SCAN gives Pt2AgSn (Fm-3m) a volume of 17 Å³ per atom. HSE12 gives Be2Zn2TeSe3 (Pm) ((100) biaxial strain, ε = +1%) a calculated band gap of 2.6 eV.